With r2SCAN meta-GGA, we obtain for Ca2Pd4GaAs3 (space group P-4m2) a nearest-neighbour bond length d(Pd–As) of 2.45 Å, a nearest-neighbour bond length d(Pd–Ga) of 2.54 Å and a nearest-neighbour bond length d(Ca–As) of 3.20 Å. With r2SCAN meta-GGA, we obtain for Mn3 S6 Tl2 (space group C2/m) a volume of 22 A^3/atom. With r2SCAN meta-GGA, we obtain for ScAgZnGa (space group F-43m) a plasma frequency ωp of 5.14 eV, an RMS Fermi velocity of 6.91 ×10⁵ m/s and an electrical resistivity times electron MFP of 13.2 ×10⁻¹⁶ Ω m². Calculations on MgVRhIr (space group P4mm) with r2SCAN meta-GGA yield an enthalpy of formation of -0.5 eV atom⁻¹. With r²SCAN+rVV10, we obtain for CdC2O4·3H2O (space group P-1) a C11 of 87.7 GPa, a C12 of 22.8 GPa, a C13 of 23.4 GPa, a C22 of 47.0 GPa, a C23 of 24.8 GPa and a C33 of 38.0 GPa. With r2SCAN meta-GGA, we obtain for Cu1 La2 N1 Ru1 (space group P4/mmm) a mean La Bader volume of 22.4 Å³, a mean Ru Bader volume of 23.3 Å³, a mean Cu Bader volume of 24.9 Å³ and a mean N Bader volume of 11.1 Å³. With r2SCAN meta-GGA, we obtain for CoNi3 (space group Pmm2) a DOS at EF of 1.32 per eV per atom. Calculations on In1 Nb2 Zn1 (space group I4/mmm) with r2SCAN meta-GGA yield a CIE L* of 75, an a* value of 2, a b* of -1 and a CIELAB chroma C* of 2. With r²SCAN+rVV10, we obtain for In3SbTe6 (space group P21/m) an electron band mass of 0.24 m_0. Calculations on Be1 Ga2 S4 (space group I-42m) with r2SCAN meta-GGA yield a magnitude of the Ga quadrupole coupling constant of 1.03 MHz, a position of the highest-frequency peak in the gallium NQR spectrum of 0.515 MHz, an electric field gradient (EFG) Vzz at sulfur nuclei of -11.4 ×10²¹ V/m², a (Vxx − Vyy)/Vzz at the S site of 0.48, a magnitude of the S quadrupole coupling constant of 19.1 MHz and a position of the highest-frequency peak in the sulfur NQR spectrum of 9.90 MHz. Calculations on BiMgFe2O6 (space group R3) with r²SCAN+U yield a C11 of 283 GPa, a C12 of 133 GPa, a C13 of 102 GPa, a C33 of 219 GPa, a C44 of 69.8 GPa and a C14 of 9.6 GPa. With r²SCAN shifted to the HSE06 gap, we obtain for F3 I1 Sr2 (space group C2/m) a 589 nm refractive index for polarization 12° off the c-axis of 1.72, a n(589 nm) at 35° from the a axis of 1.75 and a refractive index along the b axis at 589 nm of 1.77.